{"compound": "In3Al2N2P3", "space_group": "R3m", "system": "+1.2% uniaxial strain along [1-100]", "method": "r²SCAN", "lowest zone-center optical phonon frequency (negative if imaginary) [cm^-1]": 42.97}
{"compound": "tetragonal Ru₂RhAl₃", "space_group": "P4/mmm", "method": "PET-OMat-S (machine-learned potential)", "ΔHf [eV atom⁻¹]": -0.80}
{"compound": "Ba2SrSO6", "space_group": "Fm-3m", "method": "optB88-vdW", "B0 [GPa]": 120}
{"compound": "hexagonal TiMoS₂Se₂", "space_group": "P6̄m2", "method": "rVV10", "electronic DOS in a window of about ±0.2 eV centered on the Fermi energy [states/eV per atom]": 0.515, "arithmetic mean of the Voigt and Reuss shear moduli [GPa]": 23.65, "VRH-averaged elastic modulus E [GPa]": 61.04, "second-order elastic constant C11 [GPa]": 153.0, "second-order elastic constant C12 [GPa]": 47.28, "second-order elastic constant C13 [GPa]": 15.40}